Calculations on the post-reaction complex for the gas-phase ligand metathesis BBr3 + AlCl3 → BBr2Cl + AlBrCl2 (S = 0) with ωB97X-D3(BJ) yield an Al-Br bond distance (bond that forms during the reaction) of 2.24 Å and an aluminum-bromine bond order from Mayer analysis for the bond that the reaction forms of 1.18.

With ωB97X-D3(BJ), we obtain for the TiHBr<sub>3</sub>···Al(CH<sub>3</sub>)<sub>2</sub>Br product complex formed by gas-phase ligand exchange between TiBr<sub>4</sub> and AlH(CH<sub>3</sub>)<sub>2</sub> (calculated as a singlet) an Al-Br bond distance (bond that forms during the reaction) of 2.44 Å and an aluminum-bromine bond order from Mayer analysis for the bond that the reaction forms of 0.59.

With ωB97X-D3(BJ), we obtain for the MoH(O)<sub>2</sub>Br···Al(CH<sub>3</sub>)<sub>2</sub>Br product complex formed by gas-phase ligand exchange between MoO<sub>2</sub>Br<sub>2</sub> and AlH(CH<sub>3</sub>)<sub>2</sub> (calculated as a singlet) an Al-Br bond distance (bond that forms during the reaction) of 2.54 Å and an aluminum-bromine bond order from Mayer analysis for the bond that the reaction forms of 0.39.

With PBE0-D3(BJ), we obtain for gaseous AlBr2 a R(Al-Br), central atom-ligand of 2.262 Å, an IAO charge on the central Al of 0.57 e and a Bader partial charge on the Al centre of 1.55 e.

With PBE0-D3(BJ), we obtain for gaseous Al(CH3)Br2 a r(Al–Br) between the central atom and the ligand of 2.246 Å, a r(Al–C) between the central atom and the ligand of 1.93 Å, an intrinsic atomic orbital (IAO) charge on the central Al of 0.94 e and a Bader atomic charge at the Al centre of 2.29 e.

Calculations on the prereaction complex for the ligand exchange ScBr<sub>3</sub>(g) + AlH(CH<sub>3</sub>)<sub>2</sub>(g) → ScHBr<sub>2</sub>(g) + Al(CH<sub>3</sub>)<sub>2</sub>Br(g) (calculated as a singlet) with ωB97X-D3(BJ) yield an Al-Br bond distance (bond that forms during the reaction) of 2.50 Å and an aluminum-bromine bond order from Mayer analysis for the bond that the reaction forms of 0.50.

Calculations on gaseous AlBr2Cl with PBE0-D3(BJ) yield a r(Al–Br) between the central atom and the ligand of 2.223 Å, a r(Al–Cl) between the central atom and the ligand of 2.072 Å, an intrinsic atomic orbital (IAO) charge on the central Al of 0.90 e and a Bader atomic charge at the Al centre of 2.34 e.

Calculations on a reaction intermediate of TaBr<sub>5</sub> + AlI<sub>3</sub> → TaBr<sub>4</sub>I + AlBrI<sub>2</sub> (ligand exchange, gas phase) (spin multiplicity 1, containing both the breaking and the forming bonds) with ωB97X-D3(BJ) yield an Al-Br bond distance (bond that forms during the reaction) of 2.38 Å and an aluminum-bromine bond order from Mayer analysis for the bond that the reaction forms of 0.74.

With ωB97X-D3(BJ), we obtain for an intermediate in the gas-phase ligand metathesis NbBr5 + AlCl3 → NbBr4Cl + AlBrCl2 (singlet state, old and new bonds both present) an Al-Br bond distance (bond that forms during the reaction) of 2.37 Å and an aluminum-bromine bond order from Mayer analysis for the bond that the reaction forms of 0.71.

With ωB97X-D3(BJ), we obtain for the product complex of the gas-phase ligand exchange NbBr5 + Al(C2H5)3 → Nb(C2H5)Br4 + Al(C2H5)2Br (singlet) an Al-Br bond distance (bond that forms during the reaction) of 2.42 Å and an aluminum-bromine bond order from Mayer analysis for the bond that the reaction forms of 0.61.

With PBE0-D3(BJ), we obtain for gaseous Al(CH3)BrCl a r(Al–Br) between the central atom and the ligand of 2.245 Å, a r(Al–C) between the central atom and the ligand of 1.928 Å, a r(Al–Cl) between the central atom and the ligand of 2.091 Å, an intrinsic atomic orbital (IAO) charge on the central Al of 1.02 e and a Bader atomic charge at the Al centre of 2.32 e.

With ωB97X-D3(BJ), we obtain for gaseous AlBr⁺ (doublet, cation of: aluminium monobromide) a R_Al–Br of 2.171 Å.